Calculated properties

Formula; Space group; Case; Method; Remark; Result
bixbyite In2O3; Ia-3; Mo on In's site next to Si on In's site, charge +2, spin 1, on the In site with 6 O at a mean 2.19 Å and the In site with 6 O at a mean 2.19 Å, about C1 symmetry, nucleus: Si with 4 O at 1.68 to 1.70 Å, part of the defect, 3.38 Å from the atom with the most spin; DD-PBE0 on HSE06 geometries; the isotropic part lacks core polarization; "²⁹Si isotropic hf coupling (Axx + Ayy + Azz)/3 -2.35 MHz; ²⁹Si dipolar hyperfine coupling T (A∥ = a_iso + 2T) -0.43 MHz"
zinc-blende GeSi; -; tungsten at the germanium position, ordered host, 1×10²⁰ defects per cm³ in charge state -2, excluding free-carrier scattering; PBEsol (partly with r2SCAN force constants) + T-matrix and Boltzmann transport; "the same calculation in r2SCAN missed its lab check on dopants that give free carriers; from a small supercell, whose images affect the defect strongly; the real, disordered material conducts heat much less well"; "lattice thermal conductivity κL at room temperature in the mass-only approximation for defect scattering 46.7 W/mK; lattice thermal conductivity κL at room temperature including only the force-constant perturbation of the defect 54.9 W/mK"
initially bare rutile TiO2(110), after replacing 0.9 O per nm² by S; -; reaction O(surface) + H2S(g) → S(surface) + H2O(g), 1.15 nm² surface cell; RPBE//r2SCAN+rVV10; "not checked against measurements; sensitive to the slab's thickness"; average reaction energy from zero to this coverage 0.79 eV
cubic PtAl2 (platinum dialuminide); Fm-3m, #225; fluorite phase, constant 2 GPa hydrostatic tensile prestress, uniaxial tension along [111] with all other stresses relaxed, stress and strain measured from the prestressed state; r2SCAN meta-GGA; past the first instability in r2SCAN; "lowest normal-mode frequency of a small supercell at tensile strain ε = 17.5% (centre-of-mass translations omitted, negative for an unstable mode) -0.27 THz; lowest normal-mode frequency of a small supercell at tensile strain ε = 20% (centre-of-mass translations omitted, negative for an unstable mode) -1.70 THz; lowest normal-mode frequency of a small supercell at tensile strain ε = 22.5% (centre-of-mass translations omitted, negative for an unstable mode) -2.45 THz; lowest normal-mode frequency of a small supercell at tensile strain ε = 25% (centre-of-mass translations omitted, negative for an unstable mode) -2.86 THz"
non-crystalline Al2SiO5; -; one Kr atom, energetically preferred site in one glass model, centered 2.42 Å from the nearest atom of the unperturbed network, closest approach Kr–O at 2.79 Å; r2SCAN on r2SCAN+rVV10 geometries; "not checked against measurements; a learned potential made the glass; bonds of the glass change"; incorporation energy relative to the isolated gas species (negative if bound) 0.86 eV
W; Im-3m; vanadium (V, which isn't a vacancy) on W's site next to a vacancy of W, in the lowest form on its migration path; RPBE; "a rival form or path lies close; the same calculation in PBEsol missed its lab check"; Ω_rel -7.8 Å³
rutile GeO2; P42/mnm; Tc on Ge's site, charge 0, spin 3/2, about D2h symmetry, nucleus: Ge with 6 O at 1.86 to 1.92 Å, 2.92 Å from the atom with the most spin, mean of 2 alike; HSE06 hybrid DFT; the isotropic part lacks core polarization; "smallest-magnitude principal value of the ⁷³Ge hyperfine tensor -9.86 MHz; ⁷³Ge principal hyperfine coupling constant of intermediate magnitude -9.89 MHz; germanium-73 hyperfine interaction along the principal axis of strongest coupling -10.6 MHz"
SiH3N(CH3)2* → SiH2N(CH3)2* + H* on tetragonal MoSi2(112), Si-terminated, 2.4 (CH3)3CN nm⁻² precoverage; -; surface cell area 1.65 nm²; harmonic transition-state theory on rev-vdW-DF2; "this method missed its lab check on clean surfaces' barriers; may be too fast, as any rise to the separated fragments isn't counted"; "base-10 logarithm of the forward reaction rate constant in s⁻¹ at 200 °C -1.7; base-10 logarithm of the forward reaction rate constant in s⁻¹ at 300 °C 0.4; base-10 logarithm of the forward reaction rate constant in s⁻¹ at 400 °C 1.9; log10 of the reactive sticking probability at 300 °C, assuming no blocking by the layer -12.7"
polar orthorhombic HfO2 (space group 29) with a cation-site Ce fraction of 12.5%; -; in-plane lattice fixed to the polar phase's (111) plane at 0% biaxial strain, most stable orientation of this phase, one Hf28Ce4O64 special quasirandom structure; r2SCAN+rVV10; not checked against measurements; "shortest edge length of the pseudo-cubic unit cell 5.077 angstrom; pseudocubic lattice parameter bpc, with apc ≤ bpc ≤ cpc 5.110 angstrom; longest pseudocubic axis 5.268 angstrom"
H interstitial in an amorphous In-Si mixed oxide (In:Si = 5:1 by moles of metal); -; charge +1, hydroxyl O bonded to In at 2.30, 2.31 and 2.46 Å, next O at 2.29 Å from H; r2SCAN meta-GGA; "a learned potential made the glass; this method's wavenumbers just missed their lab check"; "harmonic O–H stretch wavenumber 3582 cm-1; interatomic distance of the O–H bond 0.976 angstrom; H Bader charge 0.59 e"
CHCCHCO(ads) → CHCCH(ads) + CO(ads) on mixed-terminated (Al/Ru) RuAl(110); -; -; r2SCAN+rVV10//rev-vdW-DF2; "not checked against measurements; the slab's lower magnetic state isn't used"; ΔrE for separately adsorbed species -0.20 eV
amorphous InGaZnO4 generated with a cooling rate of 3 K/ps; -; "O atom (bonded to 1 In, 1 Ga and 1 Zn; 3.90 Å from the defect) at an O vacancy holding two H (charge +2; as one H on metal and a hydroxyl; the missing O was bonded to 2 In and 2 Zn; nearest metals In at 2.1 Å, In at 2.1 Å, Zn at 2.2 Å, Zn at 2.5 Å and Ga at 3.4 Å)"; r2SCAN meta-GGA; "not checked against measurements; a learned potential made the glass; without the cell's charged background, about 0.2 eV higher per unit of positive charge; with the core hole its sign may differ"; "O 1s binding energy shift in the initial-state approximation, relative to the O mean in the pristine film 0.29 eV; initial-state O 1s core-level shift (CLS) from the same atom's binding energy in the pristine structure 0.10 eV"
α-aluminum(III) oxide; -; carbon at the oxygen position next to hafnium at the aluminum position, global-minimum configuration found for each charge state; HSE06 hybrid DFT; "the supercell may bias an open shell's anisotropy; not checked against measurements"; "thermodynamic transition level ε(+1/0) relative to the valence band maximum at a hydrostatic volumetric strain of -1.5% 2.971 eV; thermodynamic transition level ε(+1/0) relative to the valence band maximum at a hydrostatic volumetric strain of +1.5% 2.948 eV; ε(+1/0) − E_VBM at -2% biaxial (001) strain 2.832 eV; ε(+1/0) − E_VBM at +2% biaxial (001) strain 2.880 eV; defect level E(+1/0) − Ev in the most stable orientation, uniaxially stressed along [100] to -1% strain 2.950 eV; defect level E(+1/0) − Ev in the most stable orientation, uniaxially stressed along [100] to +1% strain 2.953 eV"
α-cristobalite SiO2(101) with 4.9 single silanols per nm²; -; reaction O-H* + SiI4 → O-SiI3* + HI (first ligand exchange), 1.63 nm² cell; r2SCAN+rVV10; -; "TS bond length of the new H-I bond 2.65 angstrom; TS bond length of the new Si-O bond 1.96 angstrom; saddle-point distance R(O···H) of the bond broken in the reaction 0.98 angstrom; saddle-point distance R(Si···I) of the bond broken in the reaction 2.70 angstrom"
a 4-layer stack of GaS in AbbA CaaC BccB CbbC stacking; -; sites lettered from the bottom, anions in capitals; r2SCAN+rVV10; -; "interlayer distance between the facing atomic planes of layers 1 and 2 from the bottom 3.186 angstrom; interlayer distance between the facing atomic planes of layers 2 and 3 from the bottom 3.181 angstrom; interlayer distance between the facing atomic planes of layers 3 and 4 from the bottom 3.208 angstrom"
cubic BAs; F-43m; As on B's site next to C on As's site, charge -1, C3v symmetry, local vibrational mode: the 4th highest of 4, 2-fold degenerate, in a phonon gap; r2SCAN meta-GGA; "its lab check passed, but had no case like this; the cell may be too small; may depend on the cell's size and k-points"; ¹²C→¹³C isotope shift of the harmonic frequency for the defect's C atom -4.6 cm-1